Simulation summary

compound & system & theory & remark & highest filled level relative to the wurtzite phase's (aligned at the anions) [eV] & lowest empty level relative to the wurtzite phase's (aligned at the anions) [eV] \\
\hline
Zn/Si co-substituted Al0.67Sc0.33N in the layered hexagonal phase, kept flat, with cation-site fractions of 2.08% and 2.08%, respectively & no applied stress, one SQS realization with cell contents Al30Sc16SiZnN48 & HSE06 on r2SCAN+rVV10 geometries & not checked against measurements & 0.99 & -0.51 \\